gas-phase ligand exchange Pt(acac)2 + SiH(CH3)3 → PtH(acac) + Si(CH3)3(OC(CH3)(CHC(CH3)(O))), acac: acetylacetonate by ωB97X-D3(BJ) -> transition-state entropy at 298 K and 1 bar (relative to the separated reactants, singlet path, step 2 of 2) -171.7 J/(mol K), zero-point contribution to the transition-state enthalpy (relative to the separated reactants, singlet path, step 2 of 2) 4.5 kJ/mol
one hydrogen atom on free-standing monolayer hexagonal BN with a four-atom pore made by removing one B and its three neighbours, at the landing position by r2SCAN+rVV10 (remark: bonds of the sheet break open) -> distance from the sheet's mid-plane 0.97 Å, Bader charge of H -0.64 e, magnetic moment in the PAW sphere of H 0.03 μB, shortest distance from the guest H to the sheet's B 1.21 Å, largest displacement of an atom of the sheet 0.44 Å, net spin moment 1 μB
Ga vacancy near the SiO2 interface on both polar faces of Al0.25Ga0.75N, 0.8 Å into the Al0.25Ga0.75N from interface 1, the metal face, (0001), of Al0.25Ga0.75N against SiO2, at a site bonded to 3 N + 1 O by TASK (remark: one site in one model; includes a wider rearrangement of the stack; the same calculation in HSE06 missed its lab check) -> effective correlation energy U (charge +1) 0.39 eV
Ni_2 cluster on the hydroxylated (-111) surface of monoclinic HfO2 with 2.3 nm⁻² terminal OH and 2.3 nm⁻² bridging OH, lowest-lying isomer found, unreacted with the support by DFT-PBEsol (remark: the same calculation in r2SCAN+rVV10 missed its lab check) -> binding energy per atom against isolated adatoms (positive if bound) -0.29 eV, energy to detach one atom as an isolated adatom -0.58 eV, energy per atom relative to the bulk metal 2.33 eV, binding energy per atom against free atoms (positive if bound) 3.13 eV
(110) CuCl surface, ligand transfer Cl* + Hdmae → dmae* + HCl (dmae = 2-dimethylaminoethoxide), which hands dmae to a top Cu atom (originally bonded to 3 Cl), A = 1.60 nm² per surface cell by RPBE//r2SCAN+rVV10 (remark: not checked against measurements; the product has a lower form; the whole slab distorted, so it may not be the real surface) -> reaction energy (from the separated reactants to the separated products) 1.77 eV, desorption energy of the gaseous product -0.14 eV
SiO2 on Si(110), O atom (bonded to 1 B at 1.36 Å and 1 Si at 1.62 Å with an angle of 130°; bonded to the added B; 5.2 Å into the amorphous SiO2 from the interface) at a Si dangling bond (backed by three O) with B in place of the Si (charge 0; 4.1 Å into the amorphous SiO2 from the interface) in a stack by r2SCAN ΔSCF on HSE06 geometries (remark: atoms' shifts narrowly missed their lab check; one small model of the interface) -> core-level O 1s binding-energy shift (relative to the same atom without the defect) 0.29 eV
protonolysis reaction SnCl2I2(g) + HI(g) → SnClI3(g) + HCl(g) by CCSD(T)//ωB97X-D3(BJ) (remark: the same calculation in ωB97M-V missed its lab check on activation energies; its basis overbinds saddles with such heavy atoms, so the barrier is probably too low) -> activation enthalpy at 298 K (from separated reactants, singlet path) 74.3 kJ/mol
reaction Si2Cl6* → 2 SiCl3* on Si-terminated C54-TiSi2(111) precovered with 8.8 Si per nm², lateral cell area: 1.36 nm² by harmonic transition-state theory on rev-vdW-DF2 (remark: this method missed its lab check on clean surfaces' barriers; DFT didn't follow the whole path) -> log10 of the forward rate constant in s⁻¹ (200 °C) 2.1, log10 of the forward rate constant in s⁻¹ (300 °C) 4.0, log10 of the forward rate constant in s⁻¹ (400 °C) 5.3, log10 of the backward rate constant in s⁻¹ (300 °C, per site at unit coverages) -5.3, log10 of the reaction probability per collision from the gas (300 °C) -8.7
CdTe, substitutional sulfur impurity at the tellurium site (STe) by r2SCAN+rVV10 with HSE06 band edges -> only stable charge 0.00 e
a-InGaZnO (In:Ga:Zn = 1:2:1), O atom (bonded to 2 Ga and 1 Zn; 3.46 Å from the defect) at interstitial H (charge +1; as a hydroxyl; nearest metals Ga at 2.4 Å, Ga at 2.5 Å, In at 2.6 Å, Ga at 2.7 Å and In at 3.0 Å) by DFT-r2SCAN (remark: not checked against measurements; a learned potential made the glass; without the cell's charged background, about 0.2 eV higher per unit of positive charge; with the core hole its sign may differ) -> initial-state O 1s binding-energy shift (relative to its element's mean in the defect-free film) -0.04 eV, initial-state O 1s binding-energy shift (relative to the same atom without the defect) 0.12 eV
reaction Hf(CH3O)(MeCp)(CH3)* → Hf(CH3O)(CH3)* + (MeCp)* on Hf/N-terminated HfN(100) by rev-vdW-DF2 -> Hf-C distance in the transition state (breaking bond) 2.85 Å, magnitude of the transition state's imaginary frequency (rigid slab) 24 cm-1, net Bader charge on the adsorbate in the transition state -0.81 e, zero-point correction to the forward barrier -0.05 eV
the aqueous cleavage of the Sn-O bond of Sn(OH)3-OSn(OH)3 (a cluster model of SnO2) by HF2⁻, 2 further explicit waters, etchant at 1 mol/L, an alternative to the lowest path found, a path on which the metal first binds the new group by LC-ωPBE-D3(BJ)/SMD//B3LYP-D4 (remark: this method missed its lab check; the metal has fewer neighbors than in many solids, so may react far more easily than its film; the metal may hold too few waters; ωB97M-V's barriers on metals are below measured ones; forms with a further bridge, which can be much lower, were left out) -> Gibbs energy barrier at 25 °C (largest rise from the reactants or any minimum reached first) 56.0 kJ/mol
Ga on Ti's site in amorphous Ru50Ti50, mean over sites by RPBE on r2SCAN geometries (remark: not checked against measurements; a learned potential made the glass; only 1 site gave a value; sites were chosen for an easy hop of the host's atom) -> binding energy to a neighbouring Ti vacancy (positive if they attract) 0.11 eV, barrier to hop into a neighbouring Ti vacancy 0.88 eV
Ru [P63/mmc], random distribution of W on the Ru sublattice, N_defects/N_sites = 3.1/100 by DFT-PBEsol -> density 12.9 g/cm³, volume change from the perfect crystal with as many sites (uncertain by 0.5 points or more) 0.6 %
amorphous In2O3, hydroxyl's H at interstitial H (charge -1; with two electrons trapped on metals) by DFT-r2SCAN (remark: such values missed their lab check, which had only other elements; a learned potential made the glass; most sites may ionize in a larger cell; some sites aren't minima in HSE06; most sites include a lasting rearrangement of the glass; most sites are probably less stable than at charge +1) -> size of the quadrupole coupling C_Q of ²H (mean over 35 sites) 0.235 MHz, size of the quadrupole coupling C_Q of ²H (lowest of 35 sites) 0.140 MHz, size of the quadrupole coupling C_Q of ²H (highest of 35 sites) 0.303 MHz, scatter (1σ) of the size of the quadrupole coupling C_Q of ²H (over 35 sites) 0.049 MHz, size of the quadrupole coupling C_Q of ²H (mean over the 4 sites where its O is bonded to 2 In) 0.267 MHz, size of the quadrupole coupling C_Q of ²H (mean over the 30 sites where its O is bonded to 3 In) 0.231 MHz
HCl-modified Si(100) (1.7 HCl nm⁻² added to the bare p(2×2) buckled-dimer surface), recoil ejection of SiCl from the surface, whole SiCl group kicked along the outward surface normal, 3 Si–Si bonds to the surface, group's Si atom 1.94 Å below the topmost atom, 1.18 nm² cell, 0 K by r2SCAN+rVV10 on r2SCAN geometries (remark: the same calculation in r2SCAN missed its lab check on differences between elements' cohesive energies) -> frozen-atom removal energy (to take neutral SiCl far away with every atom frozen) 6.37 eV
rutile SnO2 [P42/mnm], indium-niobium pair (InSn–NbSn), charge +1, spin 1/2, about Cs symmetry, nucleus: Sn with 6 O at 2.05 to 2.11 Å, 4.9 Å from the atom with the most spin, mean of 2 alike by PBEsol on HSE06 geometries -> net spin on the atom (in its Voronoi cell) -0.001 electrons
the reaction Ir(MeCp)(chd)* + O* → Ir(cyclo[C(CH2)CHCHCHCH])(chd)* + OH* on Ir(211) precovered with 7.7 O per nm², 1.82 nm² cell, chd: 1,3-cyclohexadiene by optB88-vdW//rev-vdW-DF2 (remark: the same calculation in rev-vdW-DF2 missed its lab check on clean surfaces' barriers; the barrier may be too low, as DFT didn't follow the whole path; it binds differently on the clean surface; the clean surface's cell may differ in width) -> energy of the transition state less that on the clean surface, both relative to the gas 2.20 eV
(CH3)3CN-precovered Mo(321) (3.0 (CH3)3CN per nm²) with adsorbed HCOO, lateral cell area: 1.67 nm² by rev-vdW-DF2 (remark: this method missed its lab check on clean surfaces; the layer rearranges into a higher form than its reference, and a lower one may exist; the layer has a lower arrangement that the search missed; the search may have missed a lower arrangement of the layer) -> formation energy (against H2O(g), CH4(g) and H2(g)) -0.28 eV
Ga-substituted polar orthorhombic Hf0.75Zr0.25O2 with Ga on 6.25% of cation sites and 1.56% of the O sites vacant to compensate it, stress-free boundary conditions, one quasirandom Hf23Zr7Ga2O63 simulation cell, whole-cell polarization switching that swaps polar and spacer layers by r2SCAN+rVV10 (remark: not checked against measurements) -> energy of the reversed state relative to the start, with the dopants left in place 20.3 meV per formula unit, spontaneous polarization (half the charge switched along c) 45.8 μC/cm²
SiMe3(NMe2) adsorbed on GaN(0001), with H on three in four of the top Ga atoms, 0.95 intact molecules per nm² by HSE06-D3//r2SCAN+rVV10 (remark: not checked against measurements; the slab has an unscreened polarization field) -> adsorption energy (negative if bound) -1.20 eV
hydrogenated amorphous carbon (a-C:H, 36 at.% H, C96H54 cell), reaction C=C + NH3 → C(NH2)-CH of one molecule with one C=C bond, at one 1.34 Å bond picked as typical, with the attacked C bonded to 1 H and 2 C, and the double bond's other C to 3 C at angles of 117° and 126° to the bond by transition-state theory on r2SCAN+rVV10 (remark: not checked against measurements; the glass is a bond-switching model; may be several orders of magnitude too high; no tunnelling or back reaction) -> log10 of the rate constant in s⁻¹ (once the molecule is beside the bond, 25 °C) -30.2, log10 of the rate per bond in s⁻¹ (in equilibrium with the gas at 1 bar, 25 °C) -49.9
amorphous GeS2, reaction S-S + H2O → S-OH + H-S of one molecule with one S-S bond, lowest found in a search over such bonds by rev-vdW-DF2 on r2SCAN+rVV10 geometries (remark: barely checked against measurements; a learned potential made the glass; probably about 0.2 eV too low, to judge by coupled cluster on molecules) -> transition-state energy (relative to the free gas and the empty glass) 1.55 eV
a-La2Si2O7, reaction Si-O + HF → Si-F + H-O of one molecule with one Si-O bond, local environment of one typical 1.61 Å bond: 4 O around the attacked Si, 1 Si and 3 La around the departing O, with angles of 94°, 96° and 145° to the bond at the latter by r2SCAN+rVV10 (remark: barely checked against measurements; a learned potential made the glass; other bonds change too; probably about 0.2 eV too low, to judge by coupled cluster on molecules; the search is unsure in glasses with a metal; the attacked bond doesn't fully break) -> transition-state energy (relative to the free gas and the empty glass) 0.57 eV
bare (100) face of TiN, Cl atom (bonded to Ti of the surface) of the adsorbed product of the step TaCl5 → TaCl4* + Cl*, adsorbed at a surface density of 0.86 × 10¹⁴ per cm² by PBEsol ΔSCF on r2SCAN+rVV10 geometries (remark: its lab check passed, but had no case like this; the product may have lower forms) -> core-level Cl 2p3/2 binding energy (from the Fermi level, calibrated to one measured line) 197.89 eV
ordered Mg0.75Cd0.25Te [P-43m], substitutional manganese impurity at the magnesium site (MnMg), ordered alloy, at the chemical-potential limit that minimizes the defect formation energy, μ_Mn = -1.17 eV and μ_Mg = -1.96 eV referenced to the elements by r2SCAN+rVV10 with HSE06 band edges (remark: not converged with the cell's size; not checked against measurements) -> formation energy with Fermi level at valence band top (charge +1) 0.03 eV
a-InGaZnO (In:Ga:Zn = 1:3:6), O atom (neighbours Ga at 1.82 Å (which has 4 O), Zn at 1.91 Å (4 O), Zn at 1.97 Å (4 O)), quenched structure 6, no defects, broadening of 1 eV, energy axis shifted so the ZnO peak matches experiment by r2SCAN with half a core hole (remark: such values missed their lab check; a learned potential made the glass) -> onset of the O K-edge absorption (where the cross-section reaches 0.25 Mb) 532.26 eV, centroid of the O K-edge absorption (over 528 to 548 eV) 538.95 eV, peak energy of the O K-edge absorption (1st of 2 peaks) 537.1 eV, peak energy of the O K-edge absorption (2nd of 2 peaks) 542.8 eV
a-SiO2 functionalized with OH at 4.1 groups/nm², F atom (in F2Si; bonded to Si; one of 2 alike) of the adsorbed product of the step O-H* + O-SiF3* → (O)2SiF2* + HF (earlier: SiF4 binds at O-H and loses F as HF), adsorbed at a surface density of 0.69 × 10¹⁴ per cm² by PBEsol ΔSCF on r2SCAN+rVV10 geometries (remark: not checked against measurements; one small patch, and a learned potential made the glass; the surface is metastable, as it has a lower form; the product may have lower forms) -> core-level F 1s binding-energy shift (relative to F bonded to Si in gaseous SiF4) -1.31 eV
Ruddlesden-Popper Sr5Sn4O13, stress-free, space group Cmc21, the ideal Ruddlesden-Popper cell's axes a ≤ b by DFT (LDA) (remark: the same calculation in r2SCAN+rVV10 missed its lab check) -> soft-mode frequency along a 150 cm-1, soft-mode frequency along b 150 cm-1, soft-mode frequency along c 156 cm-1, soft-mode share of the ionic permittivity along a 0.13, soft-mode share of the ionic permittivity along b 0.13, soft-mode share of the ionic permittivity along c 0.17
corundum (Al2O3), tungsten interstitial defect (W_{i}), spin magnetic moments of 1 and 0 μB in charge states -1 and -2, respectively by DFT-HSE06 (remark: one charge is never the lowest (negative U); such values missed their lab check) -> emission width at 0 K (hole capture at charge -2) 0.68 eV
an O vacancy near the interface of Al-doped HfO2/SiO2 on Si(001), 0.2 Å into the amorphous HfO2 from interface 3, the second interface of SiO2 with HfO2, total charge 0, reaction: the O vacancy + H2 → 2 H on its cations by r2SCAN+rVV10 (remark: one path at one site in one model; may include a change elsewhere in the stack; not checked against measurements) -> energy of the initial state relative to the neutral site alone and H2 in the gas -0.13 eV, energy of the transition state relative to the neutral site alone and H2 in the gas 0.23 eV, energy of the final state relative to the neutral site alone and H2 in the gas -0.09 eV
reaction Pt(CH3)3(Cp)* → Pt(CH2)(CH3)2(Cp)* + H* on Pt(111) by r2SCAN+rVV10//rev-vdW-DF2 (remark: this method puts whole depositions too far uphill; an adsorbate's ring lies on the surface, and has nearly left its metal) -> reaction energy (each species adsorbed separately) -1.94 eV